DFT results

We ran RPBE-D3//r²SCAN+rVV10 on CH$_4$ on Si-CH$_3$-terminated α-cristobalite SiO$_2$(101) (4.9 Si-CH$_3$ per nm²) (molecular adsorption, coverage 0.61 nm⁻²) (remark: not checked against measurements) and found that its adsorption energy E$_{ads}$ (negative = exothermic) is -0.17 eV.